tetragonal CuHoAs2 in P4/nmm
functional: r²SCAN
energy of formation: -0.9 eV per atom

hexagonal AlZnEr (11-24) surface in P6_3/mmc
functional: r²SCAN
surface energy: 1.4 J/m²

FeCrTeO6 in P-421m, temperature: 300
functional: Boltzmann equation in r²SCAN
remark: without scattering by spins
mean lattice thermal conductivity at 300 K by the Boltzmann equation in r2SCAN: 20.11 W/(m K)
lattice thermal conductivity in r2SCAN at 300 K in the worst direction: 19.82 W/(m K)
ratio of the best direction's lattice thermal conductivity to the worst's at 300 K by the Boltzmann equation in r2SCAN: 1.04

Na2PdP in Cmcm
functional: r²SCAN+rVV10
volume: 20 Å³ per atom